Computed values

the decomposition of surface-bound SiCl$_3$CH$_3$ to surface-bound CH$_3$ and SiCl$_3$ on silicon-terminated tetragonal WSi$_2$(112) was studied in harmonic transition-state theory on RPBE//rev-vdW-DF2 (remark: only an estimate, as no saddle converged; the reactant is unbound in this method, so this means little), where its log10 of the forward rate coefficient in s⁻¹ at 200 °C equals -9.5, its log10 of the forward rate coefficient in s⁻¹ at 300 °C equals -5.6 and its log10 of the forward rate coefficient in s⁻¹ at 400 °C equals -2.9.
gaseous GaH3(PH3)⁺ (doublet, in loosely held pieces, cation of: trihydrido(phosphine)gallium) was studied in ωB97X-D3(BJ), where its d$_{min}$(Ga–H) equals 1.567 Å and its gallium–phosphorus distance equals 2.480 Å.
Within r²SCAN + one-dimensional multiphonon theory with HSE06 coupling, mercury on the silicon site in beta-trisilicon tetranitride [P6$_3$/m] (M$_{tot}$ = 1 μ_B at q = -1, M$_{tot}$ = 0 μ_B at q = -2) (remark: from an extrapolated curve; other routes probably dominate; such values missed their lab check badly, and real capture can be far faster) is found to have a hole trapping cross-section at room temperature, direct multiphonon mechanism, trap charge -2 before capture of 2.3e-16 cm².
Within LAK on r²SCAN geometries, a Ga atom (bonded to 6 O at 1.89 to 2.07 Å) in amorphous In-Ga-O with In:Ga = 1:2 (non-defective cell, melt-quench realization 2) (remark: such values missed their lab check; a learned potential made the glass) is found to have a quadrupole interaction constant C_Q of the ⁷¹Ga nucleus of -16.2 MHz.
Within B2GP-PLYP-D3(BJ)//ωB97X-D3(BJ), the gas-phase dissociative ionization e⁻ + ZnMe(CH2SiMe3) → Zn(CH2SiMe3) + CH3⁺ + 2 e⁻ (remark: not checked against measurements) is found to have an E$_{th}$ (thermochemical, 0 K) of 12.84 eV.
Within r²SCAN+rVV10//rev-vdW-DF2, the reaction Ti(CH3CH(CH3)O)4* → Ti(CH3CH(CH3)O)3(CH3C(CH3)O)* + H* on Al-terminated Al3Ti(110) precovered with 5.9 CH3 per nm² (lateral cell area: 1.87 nm²) (remark: the same calculation in rev-vdW-DF2 missed its lab check on clean surfaces' barriers; the barrier may be too low, as DFT didn't follow the whole path; it binds differently on the clean surface) is found to have a coverage-induced shift of the transition-state energy from its clean-surface value, both relative to the gas phase of 2.22 eV.
the step in which adsorbed AlI$_2$ and adsorbed NiCl$_2$ react to give adsorbed AlClI$_2$ and adsorbed NiCl on Al/Ni-terminated NiAl(110) was studied in RPBE//rev-vdW-DF2 (remark: further bonds break past the saddle), where its reaction barrier referenced to the separately adsorbed reactants equals 0.53 eV.
Within r²SCAN+rVV10, layered hexagonal Al$_{0.75}$Sc$_{0.25}$N alloyed with Y (16.7% of the cation sublattice), flat layers imposed (on a wurtzite-phase (0001) template at +1% epitaxial strain, single quasirandom Al$_{28}$Sc$_{12}$Y$_8$N$_{48}$ supercell) (remark: the same calculation in HSE06 missed its lab check) is found to have a theoretical bandgap energy (counting any defect levels) of 1.66 eV.
Within DFT (r2SCAN), a Zn atom (bonded to 4 O; 2.33 Å from the defect) at interstitial H (charge -1; as a hydroxyl; nearest metals Zn at 2.3 Å, Zn at 2.5 Å, In at 2.6 Å, In at 2.6 Å and In at 2.9 Å) in a-In–Ga–Zn–O with cation ratio In:Ga:Zn = 3:1:2 (remark: such values missed their lab check; a learned potential made the glass; it may ionize in a larger cell; metals trap two of the electrons, and in HSE06 such forms are almost never as stable as charge +1) is found to have a ⁶⁷Zn quadrupole coupling constant (C_Q) of 17.0 MHz and an electric field gradient asymmetry parameter of 0.76.
initially unpassivated RuAl(110) with iodine adsorbed to an areal density of 8.0 atoms/nm² (A = 1.00 nm² per surface cell) was studied in r²SCAN+rVV10 (remark: from a provisional projection; r2SCAN+rVV10's magnetism here may be an artefact), where its mean I-Ru ICOHP (added I bonded to 1 Al and 2 Ru) equals -1.60 eV, its mean I-Ru bond order ICOBI (added I bonded to 1 Al and 2 Ru) equals 0.33, its mean I-Al ICOHP (added I bonded to 1 Al and 2 Ru) equals -3.38 eV and its mean I-Al bond order ICOBI (added I bonded to 1 Al and 2 Ru) equals 0.47.
Bis(ethylbenzene)molybdenum adsorbed on a full inhibitor layer of acetylacetone (enol) (bound by Hacac → C5H7O2* + ½ H2; 3.3 per nm²), less one molecule per cell, on bare Mo(110) (1.54 nm² cell) was studied in transition-state theory on r²SCAN+rVV10 (remark: not checked against measurements; with estimated vibrations), where its Arrhenius E$_a$ for molecular desorption at 250 °C equals 0.82 eV, its log10 A (s⁻¹), molecular desorption, 250 °C equals 18.4, its 150 °C rate constant for desorption as the intact molecule, as log10(k/s⁻¹) equals 8.6, its 250 °C rate constant for desorption as the intact molecule, as log10(k/s⁻¹) equals 10.5 and its 350 °C rate constant for desorption as the intact molecule, as log10(k/s⁻¹) equals 11.8.
Within r²SCAN+rVV10, an unsupported 8-cation-layer (101) slab cleaved from ferroelectric o-HfO$_2$ (Pca21) (polarization along c, H$_2$O adsorbed on both sides, 4 per side per 36 Å² surface cell) (remark: not checked against measurements) is found to have a bulk energy difference ΔE, parent phase minus monoclinic (P21/c) phase of 44.8 meV per cation.
gaseous SnEtCl2 (name: dichloro(ethyl)tin) was studied in ωB97M-V//ωB97X-D3(BJ), where its Sn-centred 5p character of the orbital holding the additional electron in the structurally relaxed anion equals 36 %, its Sn-centred 5s character of the orbital holding the additional electron in the structurally relaxed anion equals 21 %, its C-centred 2p character of the orbital holding the additional electron in the structurally relaxed anion equals 21 %, its Cl-centred 3p character of the orbital holding the additional electron in the structurally relaxed anion equals 14 % and its rms radius of the anion orbital holding the extra electron after geometry relaxation equals 2.1 Å.
Within DD-PBE0 on r²SCAN geometries, a single Mo interstitial in H-free a-SiOC containing 9% C (average of the lowest-energy sites of the cells) (remark: not checked against measurements; the glass is a bond-switching model) is found to have a (2+/3+) CTL above the VBM of 1.21 eV, a (+/2+) CTL above the VBM of 3.49 eV and a (0/+) CTL above the VBM of 3.76 eV.
Within rev-vdW-DF2, CH$_3$C(CH$_2$)NC(CH$_3$)NC(CH$_2$)CH$_2$ adsorbed on Ni-terminated δ-Ni$_2$Si(100) (axes b < a < c) (remark: this method missed its lab check) is found to have a formation energy relative to CH$_4$(g), NH$_3$(g) and H$_2$(g) of 6.82 eV.
Within transition-state theory on optB88-vdW//r²SCAN+rVV10 (no better than guessing on published processes), the initial uptake of bis(ethylbenzene)molybdenum after the inhibitor butanethiol (100 Pa; a layer with a one-molecule gap in each cell wherever it stays) on bare TiN(100) against amorphous SiO$_2$ terminated by 4.1 OH per nm² (precursor gas at 10 Pa) (remark: r2SCAN+rVV10 missed its lab check on sticking probabilities; first steps on ideal surfaces, not a film's selectivity; one patch of a glass that a learned potential made; the limits are for a further step that takes 1 s or no time; the slab has a lower form; this approach missed its lab check on selectivity; uptake on SiO2 is rough; uptake on TiN(100) is rough) is found to have a lower bound on log₁₀(r_TiN(100)/r_SiO$_2$) at 150 °C of -35.5, a lower bound on log₁₀(r_TiN(100)/r_SiO$_2$) at 250 °C of -27.8, a lower bound on log₁₀(r_TiN(100)/r_SiO$_2$) at 350 °C of -23.3, a log10 of the TiN(100)/SiO$_2$ uptake rate ratio, upper limit, at 150 °C of -32.4, a log10 of the TiN(100)/SiO$_2$ uptake rate ratio, upper limit, at 250 °C of -23.5 and a log10 of the TiN(100)/SiO$_2$ uptake rate ratio, upper limit, at 350 °C of -17.5.
Within HSE06 on r²SCAN+rVV10 geometries, the P21/c monoclinic phase of Hf$_{0.5}$Zr$_{0.5}$O$_2$ with Ti dopants occupying 12.5% of cation sites (coherent with the (111) plane of the polar phase at 0% biaxial strain, in its own most stable orientation, one SQS supercell (Hf$_{14}$Zr$_{14}$Ti$_4$O$_{64}$)) (remark: not checked against measurements; the monoclinic phase is strongly distorted) is found to have a theoretical bandgap energy (counting any defect levels) of 4.83 eV.
PdSi (palladium monosilicide) [Pnma] (0.2 atomic percent excess palladium) was studied in PBEsol + dilute-defect thermodynamics (remark: the same calculation in r2SCAN missed its lab check on diffusion in compounds), where its effective activation energy of Si vacancy diffusion along the c axis at 300 °C (formation + migration) equals 1.40 eV, its Q$_{eff}$ (Pd interstitial, ∥ c, 300 °C), formation plus migration equals 2.82 eV and its Q$_{eff}$ (Si interstitial, ∥ c, 300 °C), formation plus migration equals 4.21 eV.
Within B2GP-PLYP-D3(BJ)//ωB97X-D3(BJ), the gas-phase dissociative ionization e⁻ + SO2Cl2 → SO2Cl⁺ + Cl + 2 e⁻ (remark: not checked against measurements) is found to have an E$_{th}$ (thermochemical, 0 K) of 12.34 eV.
gaseous SI (name: sulfur monoiodide) was studied in CCSD(T)//ωB97X-D3(BJ) (remark: not checked against measurements), where its vertical IP equals 9.00 eV, its EA_vert equals 2.43 eV, its AEA equals 2.54 eV and its anion vertical electron detachment energy (VEDE) equals 2.56 eV.
Within transition-state theory on rev-vdW-DF2//r²SCAN+rVV10, tetrakis(dimethylamido)hafnium adsorbed on a full inhibitor layer of bis(dimethylamino)dimethylsilane (bound by SiMe2(NMe2)2 + H* → SiC4H12N* + C2H7N; 2.1 per nm²) on a-SiO$_2$ slab with 4.1 surface OH per nm² (lateral cell area 1.45 nm², under 10 Pa of gas) (remark: not checked against measurements; one patch of a glass that a learned potential made; the slab has a lower form; with estimated vibrations) is found to have a log₁₀ of the equilibrium fractional surface coverage of the undissociated molecule at 250 °C, reactions excluded of -10.0.
Within TASK on r²SCAN geometries, crystalline Si$_3$Ge (P-4m2) with 7.5×10²⁰ cm⁻³ of Al impurities at 6.25% Ge-site occupancy (ordered alloy, neutral dopants in a periodic supercell, undoped r2SCAN lattice parameters, without SOC) (remark: not checked against measurements) is found to have a ΔE$_V$ on doping (host-core aligned) of 0.108 eV, a spectral weight P$_{Km}$(k) of the valence band edge state of 97 %, an Al share of the VB edge of 2.2 %, a ΔE$_C$ on doping (host-core aligned) of 0.082 eV, a conduction-band-edge spectral weight after doping of 96 % and an Al character of the CBM of 1.2 %.
Within RPBE//rev-vdW-DF2, SiHI2 adsorbed on Si-terminated CoSi2(111) precovered with 6.3 I per nm² (1.12 nm² cell) (remark: the same calculation in rev-vdW-DF2 missed its lab check on clean surfaces; an adsorbed state may be short-lived) is found to have an adsorption energy relative to that on the clean surface (positive = destabilized) of 1.58 eV.
Within hybrid DFT (HSE06), a regular Si-Si bond near the interface of SiO2 on Si(001) (model 3) (1.6 Å into the Si from interface 1, total charge 0, reaction: Si-Si + H2O → Si-OH + H-Si) (remark: one path at one site in one model; may include a change elsewhere in the stack; not checked against measurements) is found to have an energy barrier from the initial state to the transition state of 2.96 eV, a barrier height for the reverse reaction of 3.25 eV and an E$_{FS}$ − E$_{IS}$ of -0.29 eV.